crystal & theory & remark & adsorption energy from the free atom (negative if bound) [eV] \\
\hline
single Al atom adsorbed on the Ir(111) surface at a biaxial tensile strain of 3% & PBEsol & the same calculation in r2SCAN+rVV10 missed its lab check on metal adatoms & -5.041 \\
a single Ga adatom on Si(100)-(2×1), with one H on each dimer atom & HSE06+D3(BJ)//r2SCAN+rVV10 & the same calculation in r2SCAN+rVV10 missed its lab check on metal adatoms; D3's coefficients switch near this geometry & -1.192 \\
single Co adatom on the Cu_0.75Ir_0.25 top layer of Cu(111) & r2SCAN+rVV10 & this method missed its lab check on metal adatoms; the added element's arrangement is assumed & -3.525 \\
single Mo adatom on the Al_0.75Pt_0.25 top layer of Al(111) & r2SCAN+rVV10 & this method missed its lab check on metal adatoms; the adatom is metastable, as it's lower once it enters or rearranges the surface; the added element's arrangement is assumed & -2.484 \\